Calculated properties

Task: estimate the r²SCAN result for Cu2CdSnSeTe3 [Cm, #8].
Answer: energy of formation -0.31 eV/atom

Task: estimate the r²SCAN result for In2Sc3N5 [C2/m, #12].
Answer: energy of formation -1.26 eV/atom